Calculated properties

Cd2RbCsP2 (P4mm, tetragonal), -1.6% isotropic strain within the (001) plane | DFT-r2SCAN | lowest zone-center optical phonon frequency (negative if imaginary): 60.81 cm-1
Sr2NiCuAs2 (P-6m2) | DFT (LDA) | calculated Eg: 0.00 eV